Computed values

Q: What does r2SCAN+D3(BJ) give for Al2Ga2Se3Te3 (P2/m)?
A: The volume is 24.8 Å³/atom.

Q: What does r2SCAN give for MnPt3Ni4 (P4/mmm) (+1% biaxial strain in the (001) plane, other dimensions held) (remark: not the ground state)?
A: The density of states within about 0.2 eV of the Fermi level is 0.793 states/eV per atom, the spin polarisation near the Fermi level is -58.20 %, the largest spin moment on one atom is 3.821 μB, the orbital moment of the most magnetic element is 0.010 μB, the energy relative to the unstrained cell is 3.505 meV/atom and the mean in-plane stress, positive in tension is 4.394 GPa.

Task: estimate the SOGGA result for Cd3S3SeSn (P4/mmm) (at the lattice parameters of Cd3ZnS3Se).
Answer: density of states within about 0.2 eV of the Fermi level 0.161 states/eV per atom

Q: What does PBEsol give for AuInNi2Sn4 (P-3m1)?
A: The density of states within about 0.2 eV of the Fermi level is 0.410 states/eV per atom.

Task: estimate the MS-PBEl result for InNTi3 (Pm-3m).
Answer: formation energy -0.87 eV/atom

Q: What does HISS give for Fe3Mn2Ni3Pd2 (P4/mmm)?
A: The calculated band gap is 0.00 eV.

Q: What does PBEsol give for Am2O2BrCl (P4mm) (+3% biaxial strain in the (100) plane)?
A: The volume is 19.0 Å³/atom.

Task: estimate the rVV10 result for Nb2ReS6 (Cm) (remark: without LO-TO splitting).
Answer: highest zone-center phonon 385 cm-1